{"formula": "Mg2Cd2CaZnS6", "sg": "No. 8", "xc": "DFT-PBEsol", "remark": "without LO-TO splitting", "highest-frequency Γ mode without LO–TO splitting [1/cm]": 364}
{"formula": "Ti2MoPtSi4", "sg": "Pm", "xc": "DFT (r2SCAN)", "electronic density of states near the Fermi level (within about 0.2 eV) [states/eV per atom]": 0.563}
{"formula": "cubic zinc sulphide", "xc": "B3LYP", "calculated E_gap [eV]": 3.42, "measured": "band gap = 3.8 eV (cubic, single crystal)"}
{"formula": "Na4ZrCO6", "sg": "No. 5", "xc": "DFT (LDA)", "atomic volume [Å^3/atom]": 13.4}
{"formula": "Bi3InN4", "sg": "No. 221", "xc": "PET-MAD-S 1.6 (machine-learned potential)", "atomic volume [Å^3/atom]": 15.7}
{"formula": "Cr2O3F", "sg": "No. 38", "xc": "PBE+U", "formation energy per atom [eV/atom]": -2.32}
{"formula": "C", "case": "sheet, +2.4% biaxial strain in its plane", "xc": "rSCAN", "remark": "doubtful", "work function Φ [eV]": 4.53}
{"formula": "ordered Ta0.5Nb0.5Ru3", "sg": "No. 123", "xc": "DFT (r2SCAN)", "electronic density of states near the Fermi level (within about 0.2 eV) [states/eV per atom]": 1.097}
{"formula": "MgZnO2", "sg": "Cm", "case": "-2.4% uniaxial strain along [010]", "xc": "DFT (r2SCAN)", "me* [m0]": 0.30}
{"formula": "ScH2F", "sg": "No. 123", "xc": "PET-MAD-S 1.6 (machine-learned potential)", "lowest optical-branch frequency at the BZ center (negative for an imaginary mode) [1/cm]": -184.9}
{"formula": "potassium iodide", "sg": "No. 194", "case": "3 GPa", "xc": "HSE06@PBE", "calculated E_gap [eV]": 5.04, "measured": "KI (NaCl structure, Fm-3m) at ambient pressure: band gap = 6.07 eV"}
{"formula": "SrTiNi2Bi2", "sg": "No. 160", "xc": "vdW-DF-cx", "atomic volume [Å^3/atom]": 22.2}